Computed values

According to r2SCAN-D4//ωB97X-D3(BJ), the post-reactive complex for MoH(O)2Cl + AlH3 → MoH2(O)2 + AlH2Cl (ligand exchange, gas phase) (singlet state) (remark: not checked against measurements) has an enthalpy relative to the separated reactants at 298 K of -168.3 kJ/mol.
At the LC-ωPBE-D3(BJ)/SMD//B3LYP-D4 level, the aqueous cleavage of the Ge-Si bond of GeH2(SiH3)-SiH3 (a cluster model of SiGe) by F⁻ (no further explicit waters, etchant at 1 mol/L, direct path with no adduct) (remark: this method missed its lab check; no saddle was found, so a constrained structure stands in for it; with so few waters the separated reactants lie too high, so the etchant seems too reactive) shows a ΔG‡ relative to separated reactants (Ge-F forming, Ge-Si breaking, 25 °C) of 120.0 kJ/mol.
At the r2SCAN with HSE06 band edges level, Ir on Pb's site in Pb2ZrTiO6 in R3m (on the 3a site with 9 O neighbours at a mean 2.77 Å, with the pure elements as reservoirs) (remark: a lower state may be missing; not checked against measurements) shows a defect formation energy at mid-gap of 3.48 eV and a favored charge state for the Fermi level at the gap center of -1 e.
According to HISS, F_O in tetragonal HfSiO4 in I4_1/amd, tetragonal (μ_tot(q = 0) = 1 μB, μ_tot(q = -1) = 0 μB) (remark: one charge is never the lowest (negative U)) has a configuration-coordinate difference ΔQ between the q = 0 and q = -1 equilibrium geometries of 2.51 amu^½ Å and a maximum ionic displacement between the 0 and -1 charge states of 0.19 Å.
According to r2SCAN-D4//ωB97X-D3(BJ), the gas-phase oxidative addition CuCp + HI → CuHCpI (remark: the same calculation in ωB97M-V missed its lab check on transition metals' reaction enthalpies; a species has a lower, rearranged form; a species is a high-lying triplet, not what would really form) has a ΔH_rxn at 298 K of -38.9 kJ/mol.
According to LAK on r2SCAN geometries, a Zn atom (bonded to 3 O; 3.34 Å from the defect) at interstitial H (charge +1; as a hydroxyl; nearest metals Zn at 2.4 Å, Zn at 2.4 Å, Zn at 2.6 Å, In at 2.6 Å and In at 2.9 Å) in amorphous In-Zn-O with In:Zn = 1:3 (remark: such values missed their lab check; a learned potential made the glass) has a ⁶⁷Zn quadrupole coupling C_Q (eQV_zz/h) of 54.3 MHz.
At the HSE06 level, a Hf atom (bonded to 6 O at 1.97 to 2.41 Å; 4.3 Å from the defect's centre; 0.7 Å into the amorphous SiO2 from the SiO2/Hf0.5Zr0.5O2 interface nearest the channel's lower face) at interstitial H (charge +1; 2.8 Å into the amorphous SiO2 from the SiO2/Hf0.5Zr0.5O2 interface nearest the channel's lower face) in a stack of Hf0.5Zr0.5O2/SiO2 on Si(001) (remark: one small model of the interface) shows a ground-state intrinsic atomic orbital charge q_IAO of Hf of 1.67 e.
According to optB88-vdW//rev-vdW-DF2, the surface dissociation step CHNC(CH3)NCH* + * → CHNC(CH3)NC* + H* on Al/Ru-terminated RuAl(110) (remark: not checked against measurements) has a reaction energy for separately adsorbed reactants and products of -0.58 eV.
At the r2SCAN level, an interstitial H atom near the interface of an Al2O3 layer on Ge(001) (0.2 Å into the Ge from interface 1, the upper (001) face of Ge against Al2O3, bonded to 1 O at charge +1, bonded to 1 Ge at charge -1) (remark: one site in one model; shallow levels aren't counted; its depth differs with its charge) shows a stable charge state throughout the Ge band gap of 1 e.
According to HSE06, Ni_Ti in anatase TiO2 (charge -2, spin 1, about D2d symmetry, nucleus: Ti with 6 O at 1.83 to 2.00 Å, 3.74 Å from the atom with the most spin, mean of 4 alike) (remark: hardly checked against measurements for such a metal) has an A_iso(⁴⁷Ti) of -0.29 MHz and an A_dip(⁴⁷Ti) (A∥ = A_iso + 2A_dip) of -0.18 MHz.
At the rev-vdW-DF2 level, an ordered monolayer of the thiol C18H38S (R-SH → RS* + ½ H2, R = octadecyl) on Al(111) (clean surface) (4.84 molecules per square nanometre, with 1 in the computational cell) (remark: not checked against measurements) shows a φ (uncoated substrate) of 4.32 eV.
At the harmonic transition-state theory on r2SCAN+rVV10//rev-vdW-DF2 level, the breakup of surface-bound Rh(CH2CHCH2)(CO)2 into adsorbed Rh(CH2CHCH2)(CO) and CO fragments on the (211) face of rhodium already carrying 1.9 CH2CHCH2 per square nanometer (surface cell area 1.07 nm²) (remark: the same calculation in rev-vdW-DF2 missed its lab check on clean surfaces' barriers; the layer rearranges into a higher form than its reference, and a lower one may exist; the slab's lower magnetic state isn't used; may be too fast, as any rise to the separated fragments isn't counted) shows a log10(kf/s⁻¹) at 200 °C of 10.9, a log10(kf/s⁻¹) at 300 °C of 11.4, a log10(kf/s⁻¹) at 400 °C of 11.7 and a log10 of the reactive sticking coefficient at 300 °C, neglecting site blocking by the layer of 0.0.
According to r2SCAN+rVV10, the band of the symmetric Si-C stretch of CH3 bonded to Si (mixed with the symmetric Si-O stretch of O bonded to two Si; motion of the slab's own bonds; one mode per cell) at the reacting site after the step O-H* + SiMe3Cl → O-SiMe2Cl* + CH4 on α-cristobalite SiO2(101) with 4.9 single silanols per nm² (1.6 nm² cell) (remark: not checked against measurements; the product may have lower forms; less sure, as it couples to atoms that were held) has a per-cell infrared absorption intensity for light polarized normal to the surface of 2.9 km/mol.
At the HSE06 on r2SCAN geometries level, an O atom (bonded to 3 In and 1 Ga at 1.88 to 2.32 Å) in amorphous In-Ga-O with In:Ga = 1:1 (no defects, quench #7) (remark: such values missed their lab check; a learned potential made the glass) shows a ¹⁷O quadrupole coupling C_Q (eQV_zz/h) of -3.12 MHz.
At the PBE0-D3(BJ)/SMD//B3LYP-D4 level, Si-Si bond oxidation by Cl2 in water (silicon cluster model Si(SiH3)(OH)2-SiH3) (oxidation by a one-step mechanism, 1 mol dm⁻³ etchant, 3 explicit water molecules added) (remark: this method missed its lab check; the change with temperature is unreliable) shows a common logarithm of the transition-state theory (TST) rate per bond per second in 1 molar etchant at 80 °C of 4.2.
At the r2SCAN level, an O atom (bonded to 1 Ga and 3 Zn; 3.99 Å from the defect) (the lower in coupling of 2 such) at an O vacancy (charge +2; the missing O was bonded to 2 Ga and 1 Zn; nearest metals Zn at 2.8 Å, Ga at 2.9 Å, Ga at 3.0 Å, Zn at 3.0 Å and Ga at 3.3 Å) in amorphous Ga-Zn-O with Ga:Zn = 1:2 (remark: such values missed their lab check; a learned potential made the glass; includes a lasting rearrangement of the glass) shows a ¹⁷O quadrupole coupling C_Q (eQV_zz/h) of 2.18 MHz and a quadrupolar asymmetry of 0.75.